Cd3MnO4 (Pm-3m, no. 221) (uniaxially strained by -3% along [001]) was studied in GGA-PBE, where its density of electronic states g(E) within roughly 0.4 eV on either side of the Fermi level equals 0.061 states/eV per atom and its largest local spin magnetic moment μ_spin equals 4.540 μ_B.

NaLiTa2O6 (R3, no. 146) was studied in SevenNet-l3i5 (machine-learned potential), where its ΔHf equals -2.66 eV per atom.